Simulation summary

Q: What does DFT-r2SCAN give for TaTiN in P4/nmm, tetragonal?
A: The lowest optical-branch frequency at the BZ center (negative for an imaginary mode) is 106.3 cm^-1.

Q: What does DFT-HSE06 give for AgCuSb in F-43m, cubic?
A: The elastic stiffness constant C44 is 25.71 GPa, the Poisson's ratio (Voigt–Reuss–Hill average) is 0.383, the vL (polycrystal) is 3.630 km s⁻¹, the vt (polycrystal) is 1.583 km s⁻¹ and the θD from elastic constants is 196.8 K.

Task: estimate the DFT-r2SCAN result for La6Te4SO in C2/m, monoclinic (at 2 GPa) (remark: without LO-TO splitting).
Answer: top zone-centre optical mode 269 cm^-1

Task: estimate the M08-SO result for ScBiO4 in C2/c.
Answer: calculated smallest direct gap 5.226 eV

Q: What does DFT-HSE06 give for SnSi6C in P-42m, tetragonal (-2.4% biaxial strain in the (001) plane)?
A: The volume is 18.0 Å^3/atom.

Task: estimate the QSGW result for SrCa2SSe2 in Immm (-3.6% biaxial strain in the (001) plane).
Answer: calculated smallest direct gap 4.474 eV

Q: What does r2SCAN+SOC give for KHClI in Pm (remark: doubtful)?
A: The hole eff. mass (directional harmonic avg.) is 1.344 m0.

Q: What does MGGAC give for BeZn3S4 in P3m1?
A: The calculated bandgap energy is 3.84 eV.